With DD-PBE0 on HSE06 geometries, we obtain for the magnesium–oxygen complex (Mg<sub>Si</sub>–O<sub>C</sub>) in 4H-SiC (4H polytype, charge +1, spin 1/2, on the hexagonal site of C and the quasi-cubic site of Si, about C1 symmetry, nucleus: C with 4 Si at 1.88 to 1.90 Å, 2.89 Å from the atom with the most spin, the lower in isotropic coupling's size of 2 such) an isotropic ¹³C hyperfine coupling constant of 11.6 MHz, a dipolar ¹³C hyperfine coupling constant T (A∥ = a<sub>iso</sub> + 2T) of 6.57 MHz and a ∫(ρ↑ − ρ↓) dV over the atom's Voronoi cell of 0.059 electrons.